Simulation summary

formula; case; method; remark; relative energy with respect to the wurtzite phase [meV per formula unit]
rs-ZnS with 41.7 cation% Mg; zero stress, one Zn28Mg20S48 special quasirandom structure (SQS); r2SCAN+rVV10; this method missed its lab check; 278.9
(Mg, Ge)-codoped GaN in the rocksalt structure (4.17% and 4.17% of cation sites, respectively); zero stress, one Ga44Mg2Ge2N48 special quasirandom structure (SQS); DFT (LDA); the same calculation in r2SCAN+rVV10 missed its lab check; 817.6